{"compound": "orthorhombic BF6P", "space_group": "Pna21, no. 33", "method": "r2SCAN+rVV10", "formation enthalpy [eV atom⁻¹]": -2.76}
{"compound": "orthorhombic VKO3", "space_group": "Pbcm, no. 57", "method": "r2SCAN", "formation enthalpy [eV atom⁻¹]": -2.54, "experiment": "formation enthalpy = -1170 kJ/mol (orthorhombic)"}
{"compound": "orthorhombic Hf3O4", "space_group": "Cmc21, no. 36", "method": "r2SCAN", "formation enthalpy [eV atom⁻¹]": -3.19}
{"compound": "monoclinic Nb2TiO4", "space_group": "C2/m, no. 12", "method": "r2SCAN+U", "formation enthalpy [eV atom⁻¹]": -2.71}
{"compound": "monoclinic Bi3ScAs4", "space_group": "Pc, no. 7", "method": "r2SCAN+rVV10", "formation enthalpy [eV atom⁻¹]": -0.38}
{"compound": "tetragonal Pt2Ni3Co", "space_group": "P4/mmm, no. 123", "method": "r2SCAN", "formation enthalpy [eV atom⁻¹]": -0.05}
{"compound": "AgAlGe2As4", "space_group": "I-4", "method": "r2SCAN", "formation enthalpy [eV atom⁻¹]": -0.13}
{"compound": "cubic Mn4MoTa3", "space_group": "Im-3m, no. 229", "method": "r2SCAN", "formation enthalpy [eV atom⁻¹]": -0.01}
{"compound": "NbVSe8", "space_group": "P422", "method": "r2SCAN", "formation enthalpy [eV atom⁻¹]": -0.51}
{"compound": "orthorhombic NiNbSi", "space_group": "Pnma, no. 62", "method": "r2SCAN", "formation enthalpy [eV atom⁻¹]": -0.76}
{"compound": "orthorhombic CrP", "space_group": "Pnma, no. 62", "method": "r2SCAN+rVV10", "formation enthalpy [eV atom⁻¹]": -0.58, "experiment": "formation enthalpy = -106.7 kJ/mol (298 K)"}
{"compound": "Si3B4", "space_group": "P-1", "method": "r2SCAN", "formation enthalpy [eV atom⁻¹]": 0.05}
{"compound": "orthorhombic Mo2YN5", "space_group": "Pmmn, no. 59", "method": "r2SCAN", "formation enthalpy [eV atom⁻¹]": -0.78}
{"compound": "rhombohedral In2CuSi2N5", "space_group": "R-3m, no. 166", "method": "r2SCAN", "formation enthalpy [eV atom⁻¹]": -0.30}
{"compound": "MgW2O6", "space_group": "C2/m", "method": "r2SCAN+U", "formation enthalpy [eV atom⁻¹]": -2.24}
{"compound": "tetragonal Mn2CrBa2P2O2", "space_group": "I-4m2, no. 119", "method": "r2SCAN", "formation enthalpy [eV atom⁻¹]": -1.62}